Computed values

rev-vdW-DF2//r2SCAN+rVV10 gives the etch step (*Si)3Si(OH) + HF(g) + HF(g) → (*Si)3SiF + HF(g) + H2O(g) (HF replacing OH, with a second HF as the proton's relay) on OH-terminated Si(111) (one OH per top-layer Si) (1.15 nm² cell) (remark: not checked against measurements) an E(slab with both reactants co-adsorbed) − E(slab) − ΣE(isolated molecules) of -1.61 eV, a net energy change from isolated reactants to isolated products of -0.28 eV, an energy change on forming the adsorbed products from the separated reactants of -1.63 eV and an E$_{des}$ (both gaseous products together) of 1.34 eV.
DD-PBE0 on HSE06 geometries predicts that the Pb$_{Si}$ defect in α-quartz SiO$_{2}$ (charge -1, spin 1/2, about C1 symmetry, nucleus: Pb with 4 O at 2.10 to 2.18 Å, part of the defect and with the most spin) (remark: the isotropic part lacks core polarization) has an isotropic hyperfine splitting constant of ²⁰⁷Pb of 34750 MHz and an anisotropic ²⁰⁷Pb hyperfine constant b (A∥ = a + 2b) of 85.3 MHz.
LAK with a full core hole on r2SCAN geometries predicts that an O atom (of a hydroxyl; neighbours Ga at 1.98 Å (which has 5 O), Ga at 2.10 Å (5 O), In at 2.14 Å (6 O); H at 1.005 Å; 1.01 Å from the defect) at interstitial H (charge +1; as a hydroxyl; nearest metals Ga at 2.5 Å, Ga at 2.6 Å, In at 2.7 Å, In at 2.8 Å and In at 2.9 Å) in amorphous In-Ga-O with In:Ga = 2:1 (1 eV broadening, energy scale calibrated to ZnO's measured peak) (remark: not checked against measurements; a learned potential made the glass) has an O K-edge XANES peak height (absolute cross section, peak 1 of 3) of 0.85 Mb, a X-ray absorption cross-section σ at the 2nd of 3 O K-edge peaks of 1.15 Mb and an O K-edge absorption cross section at the 3rd of 3 peaks of 1.00 Mb.
CCSD(T)//ωB97X-D3(BJ) gives the gas-phase dissociative electron attachment e⁻ + FeCp(NH2) → FeCp⁻ + NH2 (remark: not checked against measurements) a thermochemical reaction threshold ΔE(0 K) of 2.91 eV.
LAK on r2SCAN geometries predicts that an In atom (bonded to 6 O; 3.78 Å from the defect) at interstitial H (charge -1; as H on metal; nearest metals Zn at 1.9 Å, In at 1.9 Å, Zn at 1.9 Å, Zn at 3.2 Å and Zn at 3.2 Å) in amorphous In-Zn oxide (In:Zn = 1:2) (remark: such values missed their lab check, which had only other elements; a learned potential made the glass; usually not the lowest form at this charge; includes a lasting rearrangement of the glass) has a ¹¹⁵In NMR quadrupolar coupling parameter C_Q of -158 MHz.
HSE06 predicts that La$_{Hf}$-Sc$_{Hf}$ in m-HfO$_{2}$ (charge -1, spin 1/2, about C1 symmetry) (remark: this charge is never the stable one) has a total hafnium spin population of -0.02 electrons, a total lanthanum spin population of 0.02 electrons, a total oxygen spin population of 1.01 electrons and a total scandium spin population of -0.01 electrons.
HSE06 ΔSCF predicts that an O atom (bonded to 3 Hf at 1.99 to 2.07 Å; 3.7 Å from the defect's centre; 3.3 Å into the amorphous HfO2 from the other interface) at an O vacancy (charge 0; 5.5 Å into the amorphous HfO2 from the interface) in a stack of amorphous HfO$_{2}$/amorphous SiO$_{2}$ heterostructure (remark: atoms' shifts narrowly missed their lab check; one small model of the interface) has an O 1s chemical shift relative to the same atom in the absence of the defect of -0.05 eV.
HSE06 on r2SCAN geometries gives an In atom (bonded to 5 O; to 6 O without the defect; 3.79 Å from the defect) at an O vacancy (charge +2; the missing O was bonded to 1 In and 2 Zn; nearest metals Zn at 2.1 Å, Zn at 2.1 Å, In at 2.5 Å, In at 3.4 Å and Zn at 3.5 Å) in amorphous In-Zn-O with In:Zn = 1:1 (remark: such values missed their lab check, which had only other elements; a learned potential made the glass) a ¹¹⁵In NMR quadrupolar coupling parameter C_Q of 188 MHz.
r2SCAN + Landauer transport gives Sn at the (20-21)[1-210] symmetric tilt boundary in hexagonal close-packed Ru (substituting for Ru, 4.18 solute atoms per nm²) (remark: this method missed its lab check on pure metals' clean boundaries; may not be converged) a solute contribution to the specific grain boundary resistance of 0.318 fΩ m², an ASR (area-specific resistance) of 0.784 fΩ m², a 1 − T̄ (T̄ = mean electron transmission probability) of 54.1 % and a Landauer conductance per unit area of 0.6896 ×10¹⁵ S/m².
r2SCAN+rVV10 on rev-vdW-DF2 geometries gives an ordered monolayer of the carboxylic acid C7HF5O2 (R-COOH → RCOO* + H*, R = pentafluorophenyl, H* on a surface anion) on adsorbate-free GaN(10-10) (4.06 molecules per nm², 2 per cell) (remark: not checked against measurements) a SAM formation energy per molecule vs the unfunctionalized surface and gas-phase precursor (negative if exothermic) of -3.91 eV.
r2SCAN gives interstitial F in alpha-Al2O3 (space group R-3c) (charge +1) a d$_{NN}$(F–Al) of 1.80 Å, a k$_{stretch}$(F–Al) for the nearest Al of 7.4 eV/Å², a separation of fluorine from its 2nd nearest neighbouring aluminum atom of 1.90 Å, a radial F–Al force constant k$_{r}$ (2nd closest neighbouring Al atom) of 2.9 eV/Å², a d$_{NN}$(F–O) of 2.09 Å and a k$_{stretch}$(F–O) for the nearest O of 7.1 eV/Å².
HSE06 on r2SCAN geometries gives Au on Ge's site at the perfect screw dislocation in Ge (space group Fd-3m) (Burgers vector 1/2⟨110⟩, line along ⟨110⟩, core structure: glide set, reconstructed with a double period, one defect per 16.1 Å of line) (remark: not checked against measurements; an electronic state is unsure) a thermodynamically stable defect charge state at the core, E$_{F}$ at 48% of the band gap above the VBM of -1 e, a lowest-formation-energy charge state in the bulk crystal, E$_{F}$ − E$_{V}$ = 48% of E$_{g}$ of -1 e, an ε(0/-1) − E$_{VBM}$,bulk at the core of 0.20 eV, a charge transition level ε(+1/0) in the bulk, relative to the VBM of 0.11 eV, a charge transition level ε(0/-1) in the bulk, relative to the VBM of 0.22 eV and a charge transition level ε(-1/-2) in the bulk, relative to the VBM of 0.61 eV.
harmonic transition-state theory on optB88-vdW//rev-vdW-DF2 predicts that the reaction CH2CHNCH* → CHCHNCH* + H* on Al-terminated NiAl(100) (remark: the same calculation in rev-vdW-DF2 missed its lab check on barriers) has a log10 k$_{fwd}$ (s⁻¹) at 200 °C of 7.3, a log10 k$_{fwd}$ (s⁻¹) at 300 °C of 8.4, a log10 k$_{fwd}$ (s⁻¹) at 400 °C of 9.1 and a 300 °C reverse rate constant per site at unit coverages, log10(k/s⁻¹) of 3.7.
LAK on r2SCAN geometries predicts that an O atom (bonded to 2 In and 1 Ga; 3.88 Å from the defect) at an O vacancy (charge 0; the missing O was bonded to 3 Ga; nearest metals Ga at 1.4 Å, Ga at 1.9 Å, Ga at 2.3 Å, In at 3.4 Å and Ga at 3.7 Å) in amorphous In-Ga-O with In:Ga = 1:1 (remark: such values missed their lab check; a learned potential made the glass) has a ¹⁷O quadrupolar coupling constant C_Q of 5.73 MHz.
rev-vdW-DF2//r2SCAN+rVV10 predicts that the reaction Cd* + 2 F* + HNMe2(g) → Cd vacancy + CdF(NMe2)(g) + HF(g) at a top Cd atom (originally bonded to 7 F) on CdF2(111) (1.50 nm² cell) (remark: r2SCAN+rVV10 missed its lab check on which materials etch) has a ΔE$_{rxn}$ per atom removed (overall reaction) of 4.29 eV.
HISS gives the Co$_{Ti}$ defect in rutile (TiO$_{2}$) (net spin 1 μB at charge 0 and 2 μB at charge -1, in a metastable form at charge -1) (remark: the same atoms are lower as another defect; a lower electronic state was found; depends on the cell's size; from an extrapolated curve; such barriers missed their lab check, and real ones can be far lower) a classical electron trapping barrier from configuration-coordinate potential energy curves, defect charge 0 before capture of 1.00 eV.
HISS predicts that the Cu$_{Al}$ defect in rhombohedral LaAlO$_{3}$ (space group R-3c) (net spin 0 μB at charge +2 and 1 μB at charge +1) (remark: the spin is unsure; a lower electronic state was found; such values missed their lab check) has a vertical emission energy for radiative capture of an electron by the defect in charge state +2 of 4.83 eV and an E$_{abs}$ for hole photoemission to the valence band from q = +2 (vertical) of 1.33 eV.
HSE06 predicts that interstitial oxygen near the interface between amorphous HfO$_{2}$ and the underlying amorphous InGaZnO$_{4}$ (0.8 Å into the amorphous InGaZnO4 from interface 2, bonded to 1 Hf + 1 In + 1 O at charge +1, bonded to 1 Ga + 2 Hf at charge -2) (remark: one site in one model; this method missed its lab check) has an E$_{t}$ − E$_{v}$ (+1/0), a-InGaZnO$_{4}$ of 1.61 eV, a (+1/0) charge transition level below the CBM of amorphous InGaZnO$_{4}$ of 1.01 eV, an E$_{t}$ − E$_{v}$ (+1/0), a-HfO$_{2}$ of 1.08 eV and a (+1/0) charge transition level below the CBM of amorphous HfO$_{2}$ of 4.47 eV.
HSE06 on r2SCAN geometries gives an H atom (neighbours Ga at 1.57 Å (which has 3 O), Zn at 1.75 Å (4 O); nearest O at 2.31 and 2.47 Å) at an O vacancy with one H 4.2 Å away (charge -1; as H on metal; the missing O was bonded to 1 Ga and 3 Zn; the metals nearest to the vacant site are Zn at 1.4 Å, Zn at 1.4 Å, Zn at 1.6 Å, Zn at 3.4 Å and Zn at 3.4 Å) in amorphous indium gallium zinc oxide with an atomic ratio of In:Ga:Zn = 1:3:6 (remark: such values missed their lab check, which had only other elements; a learned potential made the glass; metals trap two of the electrons, and in HSE06 such forms are almost never as stable as charge +1) a ²H quadrupole coupling C_Q (eQV_zz/h) of 0.098 MHz and an asymmetry parameter η of the electric field gradient tensor of 0.16.
HSE06 on r2SCAN geometries gives BAs (space group F-43m) (in biaxial tension in (111), equal strains in the plane, free along its normal) (remark: on a coarse k-mesh that may miss the band edges) a band-gap energy at the highest point of the r2SCAN stress–strain curve of 0.06 eV.
ωB97X-D3(BJ) predicts that the gas-phase ligand exchange Ta(CH3)3Cl2 + SiCl(CH3)3 → Ta(CH3)2Cl3 + Si(CH3)4 has a reaction entropy change ΔS at 298 K and a pressure of 1 bar of -13.8 J/(mol K) and a ZPE contribution to the enthalpy of reaction of 4.1 kJ mol⁻¹.
r2SCAN predicts that C$_{i}$-V$_{Y}$ in Al$_{3}$Y (space group P6$_{3}$/mmc) (remark: not checked against measurements; probably only metastable against splitting into two defects) has a formation energy relative to the most stable C site in the extreme Al-rich limit, where a native defect has zero formation energy of 1.13 eV, a formation energy relative to the most stable C site in the extreme Y-rich limit, where a native defect has zero formation energy of 4.67 eV and a ΔE$_{f}$ relative to the most stable C site (midpoint chemical potentials) of 2.90 eV.
rev-vdW-DF2 predicts that Ni(Me-amd)2 adsorbed on Ni/Si-terminated NiSi(010) (axes b < a < c) (Me-amd: N,N'-dimethylacetamidinate) (remark: this method missed its lab check on binding energies; the surface itself rearranges; some starts fell apart, so it may be short-lived) has a ΔG$_{ads}$ (harmonic approximation, 200 °C, 10 Pa) of -3.17 eV, a ΔG$_{ads}$ (harmonic approximation, 300 °C, 10 Pa) of -2.81 eV and a ΔG$_{ads}$ (harmonic approximation, 400 °C, 10 Pa) of -2.45 eV.
PBEsol gives a-Ta$_{60}$Si$_{15}$C$_{25}$ (melt-quenched) (remark: some light atoms bonded to each other; a learned potential made the glass) a density (ρ) of 13.6 g/cm³.
B2GP-PLYP-D3(BJ)//ωB97X-D3(BJ) predicts that the gas-phase ion-pair formation e⁻ + MoO2(NMe2) → MoO2⁻ + NMe2⁺ (rearranged) + e⁻ (remark: not checked against measurements) has a thermochemical reaction threshold ΔE(0 K) of 7.87 eV.
r2SCAN predicts that interstitial Fe in Nb4N3 (space group I4/mmm) (remark: not checked against measurements) has a Fe defect formation energy (reference: elemental bulk Fe) of 3.63 eV.
r2SCAN with half a core hole gives an O atom (neighbours In at 2.02 Å (which has 4 O), In at 2.10 Å (5 O), In at 2.12 Å (6 O); 3.16 Å from the defect) at an O vacancy (charge +2; the missing O was bonded to 2 In and 1 Ga; nearest metals Ga at 2.1 Å, In at 2.5 Å, In at 2.7 Å, In at 3.1 Å and In at 3.2 Å) in amorphous In-Ga oxide (In:Ga = 3:1) (1 eV broadening, energy scale calibrated to ZnO's measured peak) (remark: such values missed their lab check; a learned potential made the glass) an O K-edge absorption onset at a cross section of 0.25 Mb of 531.16 eV, an O K-edge XAS centroid (528–548 eV) of 538.56 eV, a location of the 1st of 4 maxima in the O K-edge absorption cross-section of 532.8 eV, an energy position of oxygen K-edge XANES peak 2 of 4 of 536.2 eV, an O K-edge absorption peak energy (3rd of 4 peaks) of 538.7 eV and an O K-edge XAS peak position (4th of 4 peaks) of 543.8 eV.
rev-vdW-DF2 predicts that the bond scission of adsorbed CH$_{3}$CHCH that gives CH$_{3}$CCH* and H* on rhodium (100) (remark: this method missed its lab check) has a forward barrier E$_{a}$,fwd, referenced to the adsorbed reactant of 0.07 eV.
HSE06 gives the Zr$_{Zn}$ defect in ordered Mg$_{0.125}$Zn$_{0.875}$Se (space group F-43m) (an ordered alloy, on the 4b site with 4 Se neighbours at a mean 2.47 Å) (remark: a further charge may be stable) a most positive thermodynamically stable charge state of 2 e and a lowest value of q among the stable charge states of 0.00 e.
RPBE on r2SCAN geometries gives vacancy-mediated migration of antimony in Nb$_{2}$N (space group P-31m) (on Nb's site, paired with a vacancy of Nb, rich limits set by the pure elements or spontaneous vacancies, ignoring other compounds) (remark: the same calculation in r2SCAN missed its lab check; diffusion in real samples may be far faster) a Q with thermal equilibrium vacancies (Nb-rich limit) of 5.15 eV and a Q with thermal equilibrium vacancies (N-rich limit) of 3.93 eV.
ωB97M-V//ωB97X-D3(BJ) predicts that the gas-phase ligand exchange MoI4 + SiH3N(CH3)2 → Mo(N(CH3)2)I3 + SiH3I has a ratio of the Eckart tunneling-corrected to the uncorrected rate constant for the highest TS at 100 °C of 1, a ratio of the Eckart tunneling-corrected to the uncorrected rate constant for the highest TS at 200 °C of 1, a ratio of the Eckart tunneling-corrected to the uncorrected rate constant for the highest TS at 300 °C of 1 and a ratio of the Eckart tunneling-corrected to the uncorrected rate constant for the highest TS at 400 °C of 1.
r2SCAN+rVV10 predicts that an isolated slab with 8 metal-atom layers built from bulk P42/nmc Hf$_{0.5}$Zr$_{0.5}$O$_{2}$ in the (100) orientation (indexed on a 3.6 × 3.6 × 5.2 Å cell, Hf and Zr in alternate planes, bare) (remark: not checked against measurements; it may have no barrier to the lower form; only metastable) has an avg. bond length of surface O (CN = 2) of 2.05 Å and an average Bader charge of 2-fold coordinated surface O of -1.25 e.